formula  system  functional  relative electronic energy of the septet state (quintet = 0) [eV]
gaseous Mn(OH)(hfac)⁻  quintet, anion of: (hexafluoroacetylacetonato)(hydroxo)manganese  r²SCAN-D4//ωB97X-D3(BJ)  0.24